First-principles data

Within LDA (VWN), rock-salt YAs is found to have a computed electronic band gap of 0.00 eV.
Ga3Al3Te2SeS3 (P31m) was studied in HSE06+D3(BJ), where its computed electronic band gap equals 1.75 eV.
ordered In$_{0.25}$Ga$_{0.75}$P (R3m) was studied in HSEsol+SOC, where its computed electronic band gap equals 1.78 eV.
Au$_6$As$_2$O$_6$SeS (R3) (on the lattice of Ag6As2O6SeS) was studied in HSE06, where its computed electronic band gap equals 2.07 eV.